DFT results

[DFT-r2SCAN] NiZrMg14 in No. 187: permittivity at 633 nm (ε1) = -19, permittivity at 633 nm (ε2) = 21